With harmonic transition-state theory on RPBE//rev-vdW-DF2, we obtain for the surface reaction CH(ads) + O(ads) → OH(ads) + C(ads) on Mo(110) a lg(kf/s⁻¹) at 200 °C, site-normalised, unit coverages of -8.2, a lg(kf/s⁻¹) at 300 °C, site-normalised, unit coverages of -4.5, a lg(kf/s⁻¹) at 400 °C, site-normalised, unit coverages of -1.9 and a log10 kb (s⁻¹ per site, unit coverages) at 300 °C of 6.8.